Computed values

compound	symmetry	method	electrons per atom (filled shells, In 5p)	band centre from the Fermi level (filled shells, In 5p) [eV]
Zr3Mn8In	P3m1	r2SCAN	2.9	-2.98